First-principles data

cation-codoped polar orthorhombic ZrO2 containing La (6.25% of cation sites) and Ta (6.25% of cation sites), stress-free, one quasi-random Zr28La2Ta2O64 cell, lowest unconstrained path found for polarization reversal in 32 formula units by r²SCAN+rVV10 (remark: not checked against measurements; its saddle is one of uniform reversal) → switching barrier Eb 23.3 meV per formula unit
VCp2 adsorbed on hydroxylated α-Al2O3(0001), with 15.3 bridging OH per nm², coverage 0.73 per nm², intact by r²SCAN+rVV10 → minimum non-bonding separation of adsorbate V from surface H 3.08 Å
Si4O5N2 in the amorphous state, reaction Si-N + HF → Si-F + H-N of one molecule with one Si-N bond, at one 1.73 Å bond picked as typical, with the attacked Si bonded to 2 O and 2 N, and the leaving N to 3 Si at angles of 131° and 131° to the bond by PBE0-D3(BJ) on r²SCAN+rVV10 geometries (remark: a learned potential made the glass; the attacked bond doesn't fully break) → theoretical Γ-point electronic gap of the cell in the reaction's final state 5.89 eV
aqueous-phase hydrolysis of the Si-O linkage by H3O⁺ in the Si(OH)2F-OSi(OH)3 cluster representing SiO2, 3 further explicit waters, etchant at 1 mol/L, an alternative to the lowest path found, associative path by ωB97M-V/SMD//B3LYP-D4 (remark: this method missed its lab check; probably too high, as the hydronium must stay beside the bond) → effective activation Gibbs energy at 25 °C (maximum rise above the lowest preceding minimum, reactants included) 80.8 kJ/mol
SiH2Cl2 adsorption complex on clean Co(0001), coverage 1.19 per nm², reacted: split into SiCl2 (on Co) and 2 × H (on Co), 2 Si-H bonds opened by r²SCAN+rVV10 → change in nonlocal dispersion energy on adsorption -0.45 eV
Ni2Al3 in P-3m1, H migration by the interstitial mechanism, at the highest saddle for diffusion in three dimensions, H next to 2 Al and 2 Ni by r2SCAN → energy ħω of the lower of the two H modes transverse to the diffusion path (frozen lattice) 63 meV, higher vibrational energy ħω of H perpendicular to the migration path (host atoms fixed) 245 meV
a free-standing (001) film of 5 cation layers cut from monoclinic (P21/c) Hf0.5Zr0.5O2, Hf and Zr in alternate planes, bare by one-shot HSE06 on r²SCAN+rVV10 orbitals and geometries (remark: not checked against measurements) → surface formation energy (mean of both faces) 1.5 J m⁻², energy measured from that of the bulk P21/c monoclinic structure 510.8 meV per cation, bulk energy difference ΔE, parent phase minus monoclinic (P21/c) phase 0.1 meV per cation
4H-silicon carbide in P63mc, #186, fluorine in an interstitial position paired with chlorine on the carbon site, 4H polytype, charge 0, on the C site with 4 Si at 1.88 to 1.90 Å, atom: Si with 3 C at 1.85 Å and 3 Si at 2.48 to 2.54 Å, 2.7 Å from the defect by r²SCAN ΔSCF (remark: such values missed their lab check; the frozen core may make Si's shifts 10 to 20% too large) → Si 2p BE shift referenced to the same crystallographic site in the pristine host -1.24 eV, Si 2p core-level binding energy shift relative to the average over Si sites in the perfect crystal -1.26 eV, initial-state component of the silicon 2p XPS chemical shift, referenced to the same crystallographic site in the defect-free host -0.63 eV, final-state contribution to the Si 2p core-level shift relative to the same site in the perfect crystal -0.61 eV
reaction Ir(cod)(Cp)* + O* → Ir(Cp)* + cyclo[CH(O)CH2CH2CHCHCH2CH2CH]* on Ir(211), cod: 1,5-cyclooctadiene by harmonic transition-state theory on rev-vdW-DF2 (remark: this method missed its lab check on barriers; a much lower path may exist; only an estimate, as no saddle converged) → log10 of the forward rate constant in s⁻¹ at 200 °C, per site at unit coverages -43.6, log10 of the forward rate constant in s⁻¹ at 300 °C, per site at unit coverages -33.8, log10 of the forward rate constant in s⁻¹ at 400 °C, per site at unit coverages -26.9, log10(k_rev/s⁻¹) at 300 °C, per site at unit coverages -55.9
zinc oxide (ZnO), boron on the zinc site, charge +1, no free-carrier scattering, 1e20 defects/cm³ by HSE06 (partly with r²SCAN force constants) + T-matrix and Boltzmann transport (remark: the same calculation in r2SCAN missed its lab check on dopants that give free carriers; the defect's scattering is probably a little low) → in-plane (⊥ c) lattice thermal conductivity at room temperature 39.6 W m-1 K-1, lattice contribution to the thermal conductivity in the c direction at room temperature 41.2 W m-1 K-1
bixbyite In2O3 in Ia-3, F on O's site next to a vacancy of In, charge -1, spin 1/2, on the In site with 6 O at a mean 2.19 Å, about C1 symmetry, nucleus: O with 3 In at 2.17 to 2.28 Å, with the most spin by PBEsol on HSE06 geometries (remark: this charge is never the stable one) → ¹⁷O isotropic hyperfine coupling constant -24.7 MHz, anisotropic ¹⁷O hyperfine coupling constant b (A∥ = a + 2b) -90.3 MHz, e²qQ/h for ¹⁷O -7.06 MHz, integrated spin magnetization in the atom's Voronoi volume 0.627 electrons
single Mo adatom on Cu(100) with 0.25 ML Ir substituted into the top layer by PBEsol (remark: not checked against measurements; the adatom is metastable, as it's lower once it enters or rearranges the surface; functionals disagree on its spin; the added element's arrangement is assumed) → adatom migration barrier for hopping in the most favorable direction 0.949 eV, exchange diffusion barrier with a surface atom 0.442 eV